Computed values

[r2SCAN] Al2Co2Ge (No. 164): total magnetic moment per atom = 0.00 μ_B/atom
[r2SCAN] Cu47PdGe6 (No. 174): total magnetic moment per atom = 0.00 μ_B/atom
[r2SCAN+rVV10] Sr2SF2 (No. 164): total magnetic moment per atom = 0.00 μ_B/atom
[r2SCAN+rVV10] SbTe2 (No. 164): total magnetic moment per atom = 0.00 μ_B/atom
[r2SCAN] Bi5Y3O12 (No. 217): total magnetic moment per atom = 0.00 μ_B/atom
[r2SCAN+rVV10] CsNaPdTe2 (Imm2): total magnetic moment per atom = 0.00 μ_B/atom
[r2SCAN] Co4AlSi3 (Im-3m): total magnetic moment per atom = 0.40 μ_B/atom
[r2SCANh] beta-zinc pyrovanadate: total magnetic moment per atom = 0.00 μ_B/atom
[r2SCAN+rVV10] Bi2PbO4 (No. 12): total magnetic moment per atom = 0.00 μ_B/atom
[r2SCAN] ZrBa2Se2S2 (No. 62): total magnetic moment per atom = 0.00 μ_B/atom
[r2SCAN+rVV10] HgAg2GeSe2S2 (No. 5): total magnetic moment per atom = 0.00 μ_B/atom
[HSEsol] AcCa2PI4 (No. 156): total magnetic moment per atom = 0.00 μ_B/atom
[PBEsol] Bi3Pt3K2 (No. 193) (remark: the magnetic order is undecided): total magnetic moment per atom = 0.00 μ_B/atom
[r2SCAN] Ti3ZrBa4O12 (No. 107): total magnetic moment per atom = 0.00 μ_B/atom
[r2SCAN] PtTiSi (No. 216): total magnetic moment per atom = 0.00 μ_B/atom
[r2SCAN] Mo24Se31 (No. 2): total magnetic moment per atom = 0.00 μ_B/atom
[r2SCAN+rVV10] Bi6NiY5La2SrS2 (No. 160): total magnetic moment per atom = 0.00 μ_B/atom
[r2SCAN] Ni9Be2Ge2As2 (Fmm2): total magnetic moment per atom = 0.00 μ_B/atom
[r2SCAN+rVV10] GaHf8CsSi5Te2 (No. 38): total magnetic moment per atom = 0.00 μ_B/atom
[r2SCAN] Ga2Ni3GeSi3 (No. 8): total magnetic moment per atom = 0.00 μ_B/atom
[r2SCAN] Ru47Re8Ca (No. 187): total magnetic moment per atom = 0.00 μ_B/atom
[r2SCAN] BiBaCsTeO6 (No. 129): total magnetic moment per atom = 0.00 μ_B/atom
[r2SCAN] Be10Au5Rh7 (No. 166): total magnetic moment per atom = 0.00 μ_B/atom
[r2SCAN+rVV10] OsSbP (P21/c): total magnetic moment per atom = 0.00 μ_B/atom